compound & space group & system & theory & remark & result & lab value \\
\hline
rhombohedral As$_{4}$B$_{2}$Ga$_{3}$N & R3m, rhombohedral & - & DFT-PBEsol & - & average volume per atom 17 Å^3/atom & - \\
tetragonal PbTiO3 & P4mm & +1.5% uniaxial strain along [110] & TASK & - & calculated direct gap E$_{g}$,dir 3.057 eV & - \\
tetragonal N$_{3}$Na & I4/mcm, tetragonal & - & PET-MAD-S 1.6 (machine-learned potential) & - & average volume per atom 13 Å^3/atom & - \\
monoclinic Cd$_{2}$Pb$_{4}$S$_{3}$Se$_{3}$ & C2/m, monoclinic & - & DFT (r2SCAN) & - & lattice parameter along the a axis 7.285 angstrom; unit cell dimension b 12.54 angstrom; length of lattice vector c 7.284 angstrom; volumetric mass density 7.410 g/cm^3; mean nearest-neighbour (NN) spacing 2.838 angstrom; lattice angle β of the conventional cell 110.9 deg & - \\
orthorhombic PbRb$_{2}$Sb$_{2}$ & Ibam, orthorhombic & on the lattice of Cs2PbSb2 & DFT-PBEsol & - & lowest zone-center optical phonon frequency (negative if imaginary) 31.85 cm-1 & - \\
monoclinic Ba$_{2}$CaSnTe$_{4}$ & P2/m, monoclinic & - & DFT (r2SCAN) & doubtful & reciprocal of the direction-averaged inverse hole effective mass 0.637 m₀ & - \\
tetragonal HgO$_{3}$Sr$_{2}$ & I4/mmm, tetragonal & - & PBEsol+U & - & average electron effective mass 0.31 m₀ & - \\
orthorhombic B$_{2}$Co$_{2}$Ta & Fmmm, orthorhombic & - & hybrid DFT (HSE06) & - & average volume per atom 9 Å^3/atom & - \\
CdHgZn2S4 & R3m & -3% uniaxial strain along [11-20] & DFT (r2SCAN) & without LO-TO splitting & maximum zone-center phonon frequency (no LO-TO splitting) 337 cm-1 & - \\
trigonal CN$_{3}$Ta$_{3}$V & P3m1, trigonal & - & DFT-PBEsol & - & C33 834.4 GPa; C44 201.7 GPa; ν (Hill average) 0.230; aggregate compressional wave velocity V$_{P}$ 6.975 km/s; v$_{t}$ (polycrystal) 4.132 km/s; Debye temperature derived from elastic moduli 626.9 K & - \\
wurtzite CdS & - & +1% uniaxial strain along [0001] & r²SCAN+D3(BJ) & - & strain energy E$_{s}$ 0.473 meV/atom; σ$_{uniaxial}$ (tensile > 0) 0.647 GPa & - \\
orthorhombic ordered Rb$_{0.5}$Li$_{0.5}$Br & Immm, orthorhombic & - & DFT-PBEsol & - & incompressibility 17 GPa & - \\
triclinic ordered AgTe$_{0.25}$S$_{1.75}$ & P1, triclinic & +2.4% biaxial strain in the (001) plane & DFT (r2SCAN) & - & strain energy E$_{s}$ 4.418 meV/atom; average in-plane stress (σ$_{xx}$ + σ$_{yy}$)/2 (tensile > 0) 1.054 GPa & - \\
trigonal Co$_{2}$LaSi$_{2}$Zr & P$\bar{3}$m1, trigonal & -1% biaxial strain in the (0001) plane & DFT (r2SCAN) & without LO-TO splitting & maximum zone-center phonon frequency (no LO-TO splitting) 329 cm-1 & - \\
rhombohedral Cd$_{4}$PbS$_{4}$Se & R3m, rhombohedral & - & hybrid DFT (HSE06) & - & average volume per atom 28 Å^3/atom & - \\
cubic AlBaO$_{6}$SrTa & F$\bar{4}$3m, cubic & - & vdW-DF-C09 & - & incompressibility 178 GPa & - \\
rhombohedral Al$_{4}$Pt & R$\bar{3}$m, rhombohedral & - & DFT-PBEsol & - & lowest zone-center optical phonon frequency (negative if imaginary) 85.19 cm-1 & - \\
B1 InN & - & +1% uniaxial strain along [111] & DFT (LDA) & - & strain energy E$_{s}$ 1.147 meV/atom; σ$_{uniaxial}$ (tensile > 0) 3.157 GPa & - \\
orthorhombic Ge$_{2}$InLa$_{4}$SnZn$_{4}$ & Imm2, orthorhombic & - & MACE-MPA-0 (machine-learned potential) & doubtful: the cell and its end members may not have kept one structure & alloy formation enthalpy from the P$\bar{6}$m2 parent compounds La$_{2}$Zn$_{2}$GeSn and La$_{2}$Zn$_{2}$GeIn -5.033 meV/atom & - \\
cubic Cu$_{3}$Te & Pm$\bar{3}$m, cubic & - & hybrid DFT (HSE06) & - & calculated bandgap energy 0.0 eV & - \\
rhombohedral HgIn$_{2}$O$_{6}$Zn$_{2}$ & R3m, rhombohedral & - & MACE-MPA-0 (machine-learned potential) & doubtful: the cell is unstable against strain in DFT & modulus of rigidity (Hill average) 28.34 GPa; modulus of elasticity (Hill average) 78.85 GPa; C11 176.5 GPa; C12 116.5 GPa; C13 79.19 GPa; C33 186.8 GPa & - \\
hexagonal Ir$_{2}$Sc$_{3}$Sn$_{3}$ & P$\bar{6}$2m, hexagonal & - & DFT-PBEsol & - & incompressibility 116 GPa & - \\
rhombohedral CuPd$_{2}$Sn$_{4}$ & R$\bar{3}$m, rhombohedral & +1.6% biaxial strain in the (10-10) plane, other dimensions held & DFT (r2SCAN) & - & density of electronic states g(E) within roughly 0.2 eV on either side of the Fermi level 0.368 states/eV per atom; strain energy E$_{s}$ 6.525 meV/atom; average in-plane stress (σ$_{xx}$ + σ$_{yy}$)/2 (tensile > 0) 3.011 GPa & - \\
hexagonal GeSc$_{2}$Se & P6$_{3}$/mmc, hexagonal & - & MACE-MPA-0 (machine-learned potential) & - & average volume per atom 21 Å^3/atom & - \\
monoclinic Ga$_{2}$S$_{3}$ & Cc, monoclinic & at 8 GPa & r²SCAN+D3(BJ)-ATM & - & lowest zone-center optical phonon frequency (negative if imaginary) 70.46 cm-1; relative permittivity ε$_{r}$ (electronic contribution, averaged over directions) 6.169; long-wavelength index of refraction (isotropic average) 2.484 & Ga2S3 (γ, F-43m) at ambient pressure: electronic permittivity = 5.8 (298 K, infrared reflectivity) \\
monoclinic In$_{4}$La$_{3}$S$_{12}$Y & Pm, monoclinic & - & DFT-PBEsol & - & average electron effective mass 0.75 m₀ & - \\
trigonal CaLi$_{2}$P$_{2}$Sr & P$\bar{3}$m1, trigonal & - & r²SCAN0 & - & calculated direct gap E$_{g}$,dir 3.157 eV & - \\
tetragonal AlIn$_{2}$N$_{3}$ & I$\bar{4}$m2, tetragonal & +1.5% biaxial strain in the (001) plane & hybrid DFT (HSE06) & - & calculated direct gap E$_{g}$,dir 1.533 eV & - \\
orthorhombic MgO$_{4}$SnZn & Imma, orthorhombic & - & AK13 & - & average electron effective mass 0.35 m₀ & - \\
trigonal Ca$_{2}$F$_{6}$Sr & P$\bar{3}$1m, trigonal & +1.6% biaxial strain in the (0001) plane, other dimensions held & hybrid DFT (HSE06) & - & lowest zone-center optical phonon frequency (negative if imaginary) 94.15 cm-1 & - \\
ScV3O6 & R3 & - & SOGGA & - & density of electronic states g(E) within roughly 0.2 eV on either side of the Fermi level 0.650 states/eV per atom; spin polarization near E$_{F}$ 94.77 %; largest local magnetic moment (spin contribution) 1.862 Bohr magnetons & - \\
YPt3P & P4mm & - & optB86b-vdW & - & calculated bandgap energy 0.0 eV & - \\